## CdGaF$_5$·7H$_2$O in P$\bar{1}$
HSE06 results
theoretical band gap: 6.6 eV

## DyHoO$_2$Te in P2$_1$/m
r²SCAN results
remark: 4f levels left out
theoretical band gap: 2.3 eV

## IrPdSi in Pnma
r²SCAN results
unscreened plasma frequency: 3.92 eV
RMS Fermi velocity: 3.88 ×10⁵ m/s
ρλ: 13.7 ×10⁻¹⁶ Ω m²
minimum unscreened plasma frequency: 2.75 eV
max. plasma freq.: 4.77 eV
product of resistivity and electron mean free path along the most favourable axis: 9.60 ×10⁻¹⁶ Ω m²

## Zn$_{15}$Ga in P$\bar{6}$m2
r²SCAN results
Zn–Zn nearest-neighbor distance: 2.59 Å
nearest-neighbour bond length d(Zn–Ga): 2.60 Å

## ScOsH5 in Cmcm
HSE06 results
theoretical band gap: 2.2 eV

## TlPb$_2$OsO$_6$ in P2$_1$/c
r²SCAN results
formation energy from the elements: -1.1 eV per atom

## KCu$_2$Se$_2$ in I4/mmm
r²SCAN results
K 3p orbital occupancy per atom: 6.0
potassium 3p band centre (filled states only, Fermi level at zero): -14.37 eV
Cu 3d orbital occupancy per atom: 9.7
copper 3d band centre (filled states only, Fermi level at zero): -2.33 eV
Se 4p orbital occupancy per atom: 5.0
selenium 4p band centre (filled states only, Fermi level at zero): -3.21 eV

## CaIr6Si4 in P-6m2
r²SCAN results
K$_0$: 247 GPa

## CaPbAc2O6 in P21/c
r²SCAN results
density of states effective mass for electrons: 0.57 m0
conduction-band effective DOS at 300 K: 1.1e+19 per cm³
energy separation between the two lowest conduction bands: 0.28 eV
m$_h$: 1.6 m0
density of states effective mass of holes: 1.5 m0
effective density of states in the valence band at 300 K: 4.4e+19 per cm³

## Sr$_{10}$MgRu$_4$O$_{20}$ in I4/m
r²SCAN results
maximum sphere-projected spin moment: 1.16 μ_B
average spin splitting within 1 eV below the valence band maximum: 0.038 eV
average spin splitting within 1 eV above the conduction band minimum: 0.030 eV
energy by which the best altermagnetic configuration is favored over the best non-altermagnetic one: -0.3 meV per magnetic atom

## MgGa8Al2 in Cmmm
r²SCAN results
nearest-neighbour bond length d(Ga–Al): 2.66 Å
nearest-neighbour bond length d(Mg–Ga): 2.83 Å

## Ca$_3$Ni$_2$Cu$_2$As$_4$ in P$\bar{3}$m1
r²SCAN results
ρλ along the worst axis: 885 ×10⁻¹⁶ Ω m²